Compound  Space group  Theory  Result
Lu2NiHfO6  P21/c  r²SCAN+U  net moment 0.00 μB per atom
ordered Rb0.5K1.5PtC2  P21/m  r²SCAN+rVV10  volume 23.8 Å³ per atom
MnCoIrSi  P4/nmm  DFT (r2SCAN)  volume 12.2 Å³ per atom
Sr2Br3  P63mc  HSEsol  net moment 0.00 μB per atom